Computed values

1. amorphous Ga-Zn oxide (Ga:Zn = 2:1), O atom (neighbours Ga at 1.80 Å (which has 4 O), Ga at 1.85 Å (3 O), Zn at 1.91 Å (4 O); 2.83 Å from the defect) at an O vacancy holding two H (charge 0; as two H on metals; the missing O was bonded to 3 Ga; nearest metals Ga at 1.8 Å, Ga at 2.1 Å, Ga at 2.2 Å, Zn at 3.4 Å and Ga at 3.5 Å): r2SCAN (remark: such values missed their lab check; a learned potential made the glass) NQCC C_Q for ¹⁷O 4.53 MHz, quadrupolar asymmetry parameter η_Q 0.34
2. initially bare rutile SnO2(110), after replacing 4.7 O per nm² by 2 Br each, 1.29 nm² cell: rev-vdW-DF2//r2SCAN+rVV10 (remark: sensitive to the slab's thickness) change in the vacuum level from the unmodified surface, with potentials aligned deep in the slab -1.00 eV
3. elementary step Zn(C₂H₅)₂* → Zn(C₂H₅)* + C₂H₅* on the Ir(111) surface precovered by acetylacetonate (3.1 per nm²), 1.61 nm² cell, acac: acetylacetonate: rev-vdW-DF2 (remark: this method missed its lab check on clean surfaces' barriers; it may split as it lands; the layer has a lower arrangement that the search missed; the layer rearranges into a higher form than its reference, and a lower one may exist; the search may have missed a lower arrangement of the layer; getting through the layer probably has a higher barrier) E_a from the adsorbed reactant 0.51 eV
4. free-standing (110) slab of monoclinic (P21/c) Hf₀.₅Zr₀.₅O₂ with 8 cation layers, alternating Hf/Zr layers, 1 substitution(s) of 2 Cl for one O per 38 Å² cell on each side: PBEsol on r2SCAN+rVV10 geometries (remark: not checked against measurements) γ_surf (mean of both faces, relative to the crystal and free HCl and H2O at 0 K) 0.60 J m⁻², ΔE vs. bulk m-phase (P21/c) and free HCl and H₂O at 0 K 179.1 meV per cation, bulk energy difference ΔE, parent phase minus monoclinic (P21/c) phase 0.1 meV per cation, substitution energy per O replaced with 2 Cl, relative to the clean slab, with HCl as reactant and H₂O as by-product (negative if exothermic) -2.026 eV, abs(E_vac(top face) − E_vac(bottom face)) 0.13 eV
5. tantalum disilicide [No. 180], bound B–vacancy pair, with the vacancy on the Ta site,, relative to the defect-free crystal, B adjacent to 4 Si, B₂H₆ as B source and H₂ as by-product, pure Ta as reservoir for the removed Ta: RPBE on rescaled r2SCAN geometries (remark: not checked against measurements) solution energy without ZPE correction 4.14 eV, dissolution energy with r2SCAN zero-point correction 3.83 eV
6. polar Pca2₁ phase of HfO₂ with 6.25 cat.% Al and 3.12 cat.% W, all stresses relaxed to zero, one SQS model Hf₂₉Al₂WO₆₄, homogeneous (not domain-wall) switching with polar and spacer layers swapped: r2SCAN+rVV10 volume per cation site at the transition state 34.57 Å^3, theoretical electronic band gap (at the transition state) 3.23 eV
7. Ga-Zn-O in the amorphous phase (Ga:Zn at. ratio 5:1), Ga atom (with a share of the trapped electrons; neighbours O at 1.91, 1.91 and 2.05 Å; nearest metal Ga at 2.47 Å; 2.55 Å from the defect) at interstitial H (charge -1; as a hydroxyl; nearest metals Ga at 2.3 Å, Zn at 2.4 Å, Ga at 2.6 Å, Ga at 3.1 Å and Zn at 3.2 Å): r2SCAN (remark: such values missed their lab check; a learned potential made the glass; metals trap two of the electrons) ⁷¹Ga QCC (C_Q) -31.5 MHz, quadrupolar asymmetry parameter η_Q 0.38
8. aluminum nitride, complex of calcium on the aluminum site and zinc on the aluminum site (Ca_{Al}–Zn_{Al}), charge -1, spin 1/2, about Cs symmetry, nucleus: Al with 4 N at 1.87 to 1.90 Å, 4.5 Å from the atom with the most spin, mean of 2 alike: PBEsol on HSE06 geometries ²⁷Al quadrupolar coupling constant 2.41 MHz, spin-up minus spin-down electron count in the atom's Voronoi cell 0.004 electrons
9. CoCp2 adsorbed on Co/Si-terminated CoSi(100) precovered with 10.2 H per nm², 1.56 nm² cell: r2SCAN+rVV10//rev-vdW-DF2 (remark: the same calculation in rev-vdW-DF2 missed its lab check on clean surfaces; the energy of spin polarization is rev-vdW-DF2's; includes a transfer of charge that depends on the cell, and is probably overstated; the slab's lower magnetic state isn't used) binding energy to the surface (negative if bound) -1.16 eV
10. a Si dangling bond (backed by two O and one Si) near the interface of SiO2 on Si(110), 1.4 Å into the amorphous SiO2 from interface 1, total charge 0, reaction: Si-H + HCl → Si-Cl + H2: r2SCAN+rVV10 + transition-state theory with a kT/h prefactor (remark: one path at one site in one model; not checked against measurements) log10 of the ZPE-corrected forward rate constant in s⁻¹ at 125 °C -2.3, log10 of the ZPE-corrected forward rate constant in s⁻¹ at 400 °C 4.1
11. ditantalum nitride [No. 164], substrate-free layer, 0.47 nm thick, parallel to the (01-11) plane, 6 atomic layers thick, Ta surface and N subsurface layers on each side, 0.18 Å apart before relaxation: PBEsol on rescaled r2SCAN geometries (remark: this method missed its lab check on elements' work functions) WF 3.82 eV
12. α-In₂Se₃-type Al₂S₂Se monolayer ordered S-Al-Se-Al-S upward, relaxed from a polar seed structure with metal-anion tetrahedra below and octahedra above: PBEsol with spin-orbit coupling (remark: not checked against measurements; another form is lower than the polar one) VBM at Γ relative to the vacuum level above -6.475 eV, CB edge position (M point) vs. top vacuum level -5.264 eV
13. insertion ReCl₅(g) + SiH₂(g) → Re(SiH₂Cl)Cl₄(g): ωB97X-D3(BJ) (remark: the bond is only partly broken in the product) Δ_rS(298 K, 1 bar) -150.5 J/(mol K), ΔZPE_rxn 17.2 kJ mol⁻¹
14. Ru-decorated Σ9 [1-10] (221) symmetrical tilt GB in CsCl-type NiAl (Ru on Al sites), areal solute density 4.06 atoms/nm²: PBEsol + Landauer transport (remark: the same calculation in r2SCAN missed its lab check on pure metals' clean boundaries; a lower structure may exist; may not be converged) excess specific resistance relative to the clean boundary 0.37 fΩ m², specific resistance 1.43 fΩ m², electron reflection coefficient R (mean) 60.3 %, Landauer conductance divided by cross-sectional area 0.4217 ×10¹⁵ S/m²
15. monoclinic (P21/c) HfO2 with Ca on 6.25% of the cation sites and W on 6.25% of the cation sites, stress-free, one quasi-random Hf28Ca2W2O64 cell: HSE06 (remark: not checked against measurements) mean electronic dielectric constant 4.33
16. SiHI3 adsorbed on Co/Si-terminated CoSi2(110): rev-vdW-DF2 (remark: some starts fell apart, so it may be short-lived) ΔE_ZPE,ads 0 eV, q_ads (Bader) 0.13 e, adsorbate-induced work function change, one adsorbate per 1.21 nm² -0.89 eV, upper end of the adsorbate's harmonic vibrational spectrum 2152 1/cm
17. luzonite-type Ga₃AlAs₄, gadolinium on the aluminum site (Gd_{Al}), atomically ordered alloy: DD-RSH-CAM nearest-neighbour Gd–As distance, charge state 0 2.73 Å, Gd off-site displacement, q = 0 0.05 Å
18. polar orthorhombic (Pca21) HfO2 with Sr on 6.25% of the cation sites and Ta on 12.5% of the cation sites, stress-free, one quasi-random Hf26Ta4Sr2O64 cell: r2SCAN+rVV10 mean Born charge of tantalum 6.18 e, mean Born charge of hafnium 5.24 e, mean Born charge of strontium 2.64 e, mean Born charge of oxygen -2.60 e
19. interstitial fluorine just below the molybdenum (111) surface, most favorable subsurface site in the 2.15–4.3 Å depth range for the most weakly adsorbed atom at a coverage of 5.8 F atoms per nm² (3 per supercell), the rest left on the surface: r2SCAN+rVV10 on rescaled rev-vdW-DF2 geometries (remark: the same calculation in rev-vdW-DF2 missed its lab check on pure metals; reference state: metastable, as a structure with another adatom moved lies lower) energy relative to the adsorbed state F* 5.52 eV
20. barium-doped HfO₂ in the polar Pca2_1 phase, Ba on 6.25% of cation sites with compensating V_O on 3.12% of O sites, in-plane cell vectors of the polar phase's (111) plane scaled by +2% biaxial strain, own orientation of lowest energy, one special quasi-random Hf₃₀Ba₂O₆₂ cell: r2SCAN+rVV10 volume/cation 34.30 Å^3, mean anion polar displacement (fluorite reference) 0.217 Å, σ_∥ (mean in-plane stress, tensile positive) 3.1 GPa
21. gas-phase ion-pair formation e⁻ + HfF3(NMe2) → HfF3⁻ + NMe2⁺ (rearranged) + e⁻: B2GP-PLYP-D3(BJ)//ωB97X-D3(BJ) (remark: not checked against measurements) thermochemical threshold E_th(0 K) 8.70 eV
22. monoclinic ZrO2 [P21/c], Ca on Zr's site next to N on O's site, in its lowest form at each charge: HSE06 (remark: not checked against measurements) charge-state transition level (+2/+1) referenced to the VBM 1.90 eV, pressure coefficient of the (+2/+1) transition level relative to the valence band maximum -15 meV/GPa, linear pressure coefficient of E_CBM − ε(+2/+1) 11 meV/GPa
23. amorphous HfO₂ with 6.7 OH/nm², band of the symmetric Si-C stretch of CH3 bonded to Si (one mode per cell) at the reacting site after the step O-H* + SiMe3(NMe2) → O-SiMe3* + HNMe2, cell area 1.2 nm²: PBEsol (remark: not checked against measurements; one small patch, and a learned potential made the glass; the product may have lower forms) out-of-plane IR intensity per cell 0.3 km/mol
24. (2×2) adatom and rest-atom reconstruction of bare Si(111), C atom (in CH3; bonded to 3 H, and to Si of the surface; one of 2 alike) of reacted InMe3 (split into CH3In (on Si) and 2 × CH3 (on Si)), adsorption density 0.65 nm⁻²: PBEsol ΔSCF on r2SCAN+rVV10 geometries (remark: its lab check passed, but had no case like this; the real surface's full reconstruction is left out; other products may be lower) C 1s BE (vs. E_vac of the adsorbate-free surface, one-point calibration to experiment) 288.70 eV